Computed values

Formula	Symmetry	System	Method	Remark	Result	experimental value
monoclinic HfS₃	P2₁/m, no. 11	aluminum substituting for sulfur (site 2 of 3), site fraction 1/24	r²SCAN+D3(BJ)	-	length of lattice vector a 4.970 Å; b-axis lattice constant 3.591 Å; lattice parameter c 8.867 Å; average distance from the dopant site to its nearest neighbor 2.190 Å; relative change in volume per atom -3.152 %	-
orthorhombic YCoGe₂ (100)	Cmcm, no. 63	8.2 Å thick	SG4	-	density of states N(E) averaged over approximately E_F ± 0.2 eV 0.758 states/eV per atom	-
trigonal Sr₃SSe₂ (11-20)	P-3m1, no. 164	4.3 Å thick	PBEsol	-	γ_surf 0.69 J/m²	-
ThCr2Si2-type SrRh₂As₂ (101)	-	19.1 Å thick	SevenNet-l3i5 (machine-learned potential)	-	γ_surf 0.57 J/m²	-
hexagonal Nb₂MoN₃	P-6m2, no. 187	neutral molybdenum-on-niobium antisite (site 2 of 3), 48-site supercell, all Δμ = 0 relative to the elemental phases	TM	doubtful: it includes the strain energy of another functional's geometry	formation energy E_f 1.96 eV	-
tetragonal ZrGaSe	P4/nmm, no. 129	iodine substituting for selenium, site fraction 1/8	HSE06	-	energy of substitution 1.57 eV	-
Li2PtH6	Fm-3m	Cr substituting for Pt, 1 in 8	PBEsol	-	energy of substitution 5.14 eV	-
orthorhombic Pd₂NiTe₂ (010)	Ibam, no. 72	11.3 Å thick	HISS	-	electron work function 4.93 eV	-
hexagonal RhAl₃	P6₃/mmc, no. 194	nickel substituting for aluminum (3-fold site), site fraction 1/24	SG4	-	density of states N(E) averaged over approximately E_F ± 0.4 eV 0.228 states/eV per atom	-
Ba2V3O9	P21	Cr substituting for V (site 3 of 3), 1 in 6	r2SCAN	doubtful: differences from other cells or methods may come from unequal k-meshes, smearings or other settings	maximum local spin moment 2.425 μ_B	-
hexagonal Zr₄GeC₂As (11-20)	P-6m2, no. 187	5.0 Å thick	PBEsol	-	density of states N(E) averaged over approximately E_F ± 0.2 eV 0.497 states/eV per atom	-
tetragonal Ti₃GaC	P4/mbm, no. 127	-	PBEsol	-	frequency of the lowest Γ-point optical mode (negative values denote imaginary frequencies) 96.87 1/cm	-
monoclinic V₉Ir (110)	C2/m, no. 12	7.9 Å thick	HSEsol+SOC	-	density of states N(E) averaged over approximately E_F ± 0.2 eV 0.732 states/eV per atom	-
orthorhombic IrAl₃	Cmcm, no. 63	-	v2-sregTM	-	density of states N(E) averaged over approximately E_F ± 0.2 eV 0.219 states/eV per atom	-
monoclinic MgNi₂O₄	C2/m, no. 12	-	r²SCAN+rVV10	-	spin polarization around the Fermi energy 99.95 %; maximum local spin moment 0.918 μ_B	-
monoclinic Ti₈C₃N₂ (110)	C2/m, no. 12	10.2 Å thick	r²SCAN+D3(BJ)-ATM	-	γ_surf 2.80 J/m²	-
rhombohedral Cu₃NbS₃Se	R3m, no. 160	magnesium substituting for copper, site fraction 1/12	HSE06	doubtful: it includes the strain energy of another functional's geometry	energy of substitution -0.06 eV	-
tetragonal LaInO (100)	P4/nmm, no. 129	10.1 Å thick	BLYP	-	density of states N(E) averaged over approximately E_F ± 0.2 eV 0.269 states/eV per atom	-
trigonal UBi₂O₆ (11-20)	P-3m1, no. 164	3.9 Å thick	PBEsol+U	-	E_vac − E_VBM 6.21 eV	-
tetragonal Zr₂O (001)	P4₂/mnm, no. 136	9.8 Å thick	r²SCAN+D3(BJ)-ATM	-	electron work function 3.31 eV	-
trigonal Ti₃Co₂Cu	P-3m1, no. 164	-	r2SCAN	-	frequency of the lowest Γ-point optical mode (negative values denote imaginary frequencies) 95.72 1/cm	-
orthorhombic BaCoSi₂	Pmmn, no. 59	-	r²SCAN+SOC	-	density of states N(E) averaged over approximately E_F ± 0.4 eV 0.504 states/eV per atom	-
monoclinic Au₅Zn₂ (001)	C2/c, no. 15	11.0 Å thick	PBEsol	-	electron work function 4.82 eV	-
chalcopyrite-type ZnSiP₂	-	-	HSE06	-	length of lattice vector a 5.403 Å; lattice parameter c 10.46 Å	a = 5.398 Å (chalcopyrite, X-ray diffraction)
tetragonal CaAu₂GaAl	P4/nmm, no. 129	neutral aluminum-site vacancy, 30-site supercell, all Δμ = 0 relative to the elemental phases	SevenNet-0 (machine-learned potential)	-	formation energy E_f 1.08 eV	-
BeZnSe2	P-4m2	neutral Zn vacancy, 32-atom cell	r2SCAN	doubtful: the moment doesn't fit the electron count, so bands are partly filled on this k-mesh	computed largest energy gap near the Fermi level 2.732 eV; computed gap between the highest occupied and lowest unoccupied levels 0.000 eV	-
tetragonal Y₂ScGe₂ (100)	P4/mbm, no. 127	10.9 Å thick	LDA	-	electron work function 3.27 eV	-
triclinic PtNiS₄	P-1, no. 2	-	r²SCAN+rVV10	-	density of states N(E) averaged over approximately E_F ± 0.4 eV 0.289 states/eV per atom	-
tetragonal Ti₆C₂N (101)	P4₂/mnm, no. 136	8.7 Å thick	HSE12s	-	computed energy gap 0.00 eV	-
monoclinic Nb₁₀Mo	C2/m, no. 12	neutral niobium-site vacancy (site 2 of 5), Nb-rich environment, 33 atoms per supercell	HSE06	doubtful: it includes the strain energy of another functional's geometry	formation energy E_f 3.26 eV	-
monoclinic AgCuS₆	C2/m, no. 12	isolated sheet, thickness 1 layer	HISS	-	electron work function 5.73 eV	-
cubic PuRu (110)	Pm-3m, no. 221	7.0 Å thick	PBEsol	doubtful	electron work function 3.22 eV	-